First-principles data

Formula; Symmetry; Functional; Result
Hf3Ni7; P-1; DFT-r2SCAN; "44 component of the elastic stiffness tensor in Voigt notation 48.0 GPa; 55 component of the elastic stiffness tensor in Voigt notation 74.3 GPa; 66 component of the elastic stiffness tensor in Voigt notation 66.8 GPa; 14 component of the elastic stiffness tensor in Voigt notation -9.9 GPa; 15 component of the elastic stiffness tensor in Voigt notation -10.4 GPa; 16 component of the elastic stiffness tensor in Voigt notation -21.4 GPa"
CuZnF₄; No. 15; DFT-r2SCAN; "11 component of the elastic stiffness tensor in Voigt notation 186 GPa; 12 component of the elastic stiffness tensor in Voigt notation 38.1 GPa; 13 component of the elastic stiffness tensor in Voigt notation 74.9 GPa; 22 component of the elastic stiffness tensor in Voigt notation 67.0 GPa; 23 component of the elastic stiffness tensor in Voigt notation 36.1 GPa; 33 component of the elastic stiffness tensor in Voigt notation 137 GPa"